Computed values

1. In2AlGaO6 (space group Cm), -0.75% biaxial strain in the (001) plane: DFT-PBEsol distance from O to its farthest first-shell neighbor 1.867 Å, out-of-plane strain ε_⊥ for the (001) orientation 0.518 %
2. scandium tantalate (space group Cmc21): DFT-PBEsol distance from O to its farthest first-shell neighbor 2.196 Å
3. NbO8TiV2 (space group C2/m), (010) in-plane biaxial strain of +2.4%: DFT-PBE distance from O to its farthest first-shell neighbor 2.079 Å, out-of-plane strain ε_⊥ for the (010) orientation -1.327 %
4. SiWO5 (space group Pm), +0.5% biaxial strain in the (001) plane: DFT-PBEsol distance from O to its farthest first-shell neighbor 1.884 Å, out-of-plane strain ε_⊥ for the (001) orientation -0.179 %
5. CrVO4-type ferric phosphate, (001) in-plane biaxial strain of -2%: DFT-PBE distance from O to its farthest first-shell neighbor 1.565 Å, out-of-plane strain ε_⊥ for the (001) orientation 1.688 %
6. CuMnO2 (space group P-1), pressurized to 2.5 GPa: DFT-PBEsol distance from O to its farthest first-shell neighbor 1.923 Å, relative volume change -2.259 %
7. θ-aluminum oxide, (001) in-plane biaxial strain of +3%: DFT-PBE distance from O to its farthest first-shell neighbor 2.065 Å, out-of-plane strain ε_⊥ for the (001) orientation -1.290 %
8. germanium(II) oxide (space group Cmc21), pressurized to 2 GPa: rev-vdW-DF2 distance from O to its farthest first-shell neighbor 2.000 Å, relative volume change -6.187 %
9. silicon dioxide (space group Fddd): DFT-PBEsol distance from O to its farthest first-shell neighbor 1.627 Å
10. Cd2GaInO8Sc2 (space group C2/m), (010) in-plane biaxial strain of -2%: DFT-PBE distance from O to its farthest first-shell neighbor 2.212 Å, out-of-plane strain ε_⊥ for the (010) orientation 1.760 %
11. CdH2O2 (space group Cm): DFT-PBEsol distance from O to its farthest first-shell neighbor 1.015 Å
12. ordered Na0.25Li1.75O (space group Cm), (010) in-plane biaxial strain of -0.5%: DFT-PBEsol distance from O to its farthest first-shell neighbor 2.241 Å, out-of-plane strain ε_⊥ for the (010) orientation 0.287 %
13. zinc metastannate (space group C2/m), ε_[010] = -2%, uniaxial: DFT-PBEsol distance from O to its farthest first-shell neighbor 2.176 Å, average transverse strain 0.650 %
14. H-LaBO3 (space group P21/m), -1% uniaxial strain along [001]: DFT-PBE distance from O to its farthest first-shell neighbor 1.384 Å, average transverse strain 0.226 %
15. Zr3HfO8 (space group Amm2), +1.5% biaxial strain in the (001) plane: DFT-PBEsol distance from O to its farthest first-shell neighbor 2.093 Å, out-of-plane strain ε_⊥ for the (001) orientation -0.589 %
16. ordered Ge0.25Si0.75O2 (space group C2/m), (100) in-plane biaxial strain of +1%: DFT-PBEsol distance from O to its farthest first-shell neighbor 1.901 Å, out-of-plane strain ε_⊥ for the (100) orientation -0.942 %
17. zabuyelite (Li2CO3) (space group C2/c), +2.4% biaxial strain in the (001) plane: DFT-PBEsol distance from O to its farthest first-shell neighbor 1.303 Å, out-of-plane strain ε_⊥ for the (001) orientation -4.029 %
18. W2TeO9 (space group Cmmm), -3.6% uniaxial strain along [001]: DFT-PBEsol distance from O to its farthest first-shell neighbor 1.914 Å, average transverse strain 0.209 %
19. PdCo2NiO4 (space group P2/m), -0.75% biaxial strain in the (100) plane: DFT-PBE distance from O to its farthest first-shell neighbor 1.964 Å, out-of-plane strain ε_⊥ for the (100) orientation 0.713 %
20. sinoite (disilicon dinitride oxide), (001) in-plane biaxial strain of -1%: DFT-PBEsol distance from O to its farthest first-shell neighbor 1.629 Å, out-of-plane strain ε_⊥ for the (001) orientation 0.173 %
21. ordered Ge0.5Si0.5O2 (space group C2/m), pressurized to 1.5 GPa: DFT-PBEsol distance from O to its farthest first-shell neighbor 1.923 Å, relative volume change -0.579 %
22. O4PV (space group Cmmm), (001) in-plane biaxial strain of +1.2%: DFT-PBEsol distance from O to its farthest first-shell neighbor 1.748 Å, out-of-plane strain ε_⊥ for the (001) orientation -0.795 %
23. MgScYO4 (space group Aem2), at 3 GPa: DFT-PBE distance from O to its farthest first-shell neighbor 2.234 Å, relative volume change -3.262 %
24. niobium dioxide (space group Pbca), (001) in-plane biaxial strain of -2%: DFT-PBE distance from O to its farthest first-shell neighbor 2.193 Å, out-of-plane strain ε_⊥ for the (001) orientation 1.802 %
25. HfO8TiZr2 (space group P-1), (001) in-plane biaxial strain of -3%: DFT-r2SCAN distance from O to its farthest first-shell neighbor 2.130 Å, out-of-plane strain ε_⊥ for the (001) orientation 2.463 %
26. Co2O4PbPd (space group P2/m), ε_[010] = +1.5%, uniaxial: DFT-PBEsol distance from O to its farthest first-shell neighbor 2.171 Å, average transverse strain -0.379 %
27. Cu2TlSe2O10 (space group C2/m), +1.5% biaxial strain in the (001) plane: DFT-PBEsol distance from O to its farthest first-shell neighbor 1.878 Å
28. O8RuV3 (space group Cmmm), ε_[001] = -1%, uniaxial: DFT-PBE (remark: doubtful) distance from O to its farthest first-shell neighbor 2.004 Å, average transverse strain 0.286 %
29. O9Pb3Ti2Zr (space group Pm), (010) in-plane biaxial strain of +0.8%: DFT-PBE distance from O to its farthest first-shell neighbor 2.137 Å, out-of-plane strain ε_⊥ for the (010) orientation -0.596 %
30. Al2GaInO6 (space group Cm), (001) in-plane biaxial strain of -0.5%: DFT (LDA) distance from O to its farthest first-shell neighbor 2.079 Å, out-of-plane strain ε_⊥ for the (001) orientation 0.468 %
31. NbOS (space group Cmmm): DFT-PBE distance from O to its farthest first-shell neighbor 2.112 Å
32. SnGeSi2O8 (space group Pm), +2% biaxial strain in the (001) plane: DFT-PBEsol distance from O to its farthest first-shell neighbor 2.091 Å, out-of-plane strain ε_⊥ for the (001) orientation -2.086 %